{"formula": "SnSi2Ge3", "sg": "Imm2", "xc": "DFT-LDA", "calculated band-gap energy [eV]": 0.20}
{"formula": "K5NaSe3", "sg": "P-62m, No. 189", "xc": "DFT (PBEsol)", "ΔH_f [eV per atom]": -0.91}
{"formula": "HfTiZr2O8", "sg": "P-1, No. 2", "case": "biaxial ε_∥ = -3%, (001) plane", "xc": "MACE-MPA-0 (machine-learned potential)", "atomic volume [Å3/atom]": 12.1}
{"formula": "TiVSi4", "sg": "Amm2, No. 38", "case": "ε_biax = +2.4% in the (010) plane, all other strains zero", "xc": "SevenNet-l3i5 (machine-learned potential)", "E_strain [meV atom⁻¹]": 15.26, "half-trace of the in-plane stress tensor (compression negative) [GPa]": 7.160}
{"formula": "LiMg6GaO8", "sg": "P4/mmm, No. 123", "case": "uniaxial strain ε = +2% along [110]", "xc": "DFT (PBE)", "softest optical mode frequency at q = 0 (negative if unstable) [1/cm]": 116.0, "average high-frequency dielectric constant": 3.457, "polarization-averaged long-wavelength refractive index": 1.859}
{"formula": "SnGeSi2O8", "sg": "P1, No. 1", "case": "biaxial ε_∥ = +3%, (001) plane", "xc": "DFT (PBE)", "atomic volume [Å3/atom]": 18.1}
{"formula": "CdZnSSe", "sg": "Pmm2", "case": "+1% biaxial strain in the (010) plane", "xc": "DFT (PBEsol)", "E_strain [meV atom⁻¹]": 1.391, "half-trace of the in-plane stress tensor (compression negative) [GPa]": 1.047}
{"formula": "CdPbSe2", "sg": "P4mm, No. 99", "xc": "DFT-LDA", "softest optical mode frequency at q = 0 (negative if unstable) [1/cm]": -31.63}